Computed values

Within rev-vdW-DF2, MoI<sub>3</sub> adsorbate on the silicon-terminated (112) face of tetragonal-phase MoSi<sub>2</sub> is found to have a nearest-neighbour Mo_ads–Si_surf distance of 2.49 Å, a shortest bond from adsorbate Mo to surface Mo of 3.18 Å, a nearest-neighbour I_ads–Si_surf distance of 2.60 Å and a d<sub>max</sub>(Mo-I) within the adsorbate of 3.11 Å.